{"compound": "V_O–2H complex near the o-HfO₂(100)/a-SiO₂ interface", "system": "0.7 Å into the orthorhombic HfO2 from interface 1", "method": "HISS", "remark": "one site in one model; one charge is only metastable; the same calculation in HSE06 missed its lab check", "ε(-1/-2) − E_VBM (orthorhombic HfO₂) [eV]": 7.23}